First-principles data

1. orthorhombic RhCu3 (Cmmm), -0.75% (001) biaxial strain: DFT (PBEsol) density of states within about 0.2 eV of the Fermi level 0.710 states/eV per atom, mean Fermi velocity 3.936 10⁵ m/s, energy relative to the unstrained cell 1.369 meV/atom, mean in-plane stress, positive in tension -2.058 GPa
2. trigonal GeBi3SbTe7 (P3m1), +1.5% (0001) biaxial strain: optB86b-vdW theoretical smallest direct gap 0.254 eV
3. wurtzite cadmium(II) sulfide (P6_3mc): AM05 bulk modulus 56 GPa [measured: bulk modulus = 62.7 GPa (greenockite, single crystal, 298 K, adiabatic)]
4. trigonal Ba2ZrTiS6 (P-3m1), -3.6% (11-20) biaxial strain: PET-OMat-S (machine-learned potential) volume 24 Å³ per atom
5. ScInGa2O6 (P-3m1): MACE-MPA-0 (machine-learned potential) bulk modulus 166 GPa
6. orthorhombic HfSnO4 (Cmmm), -1.5% axial strain along [010] at fixed cross-section: DFT-LDA (remark: without LO-TO splitting) top optical phonon 802 cm⁻¹
7. B20 CoSi (P213): PET-MAD-S 1.6 (machine-learned potential) lowest optical phonon at the zone centre (negative if imaginary) 187.1 cm⁻¹
8. Rb5Cd2As3 (I4/mmm): MS2 theoretical band gap 0.0 eV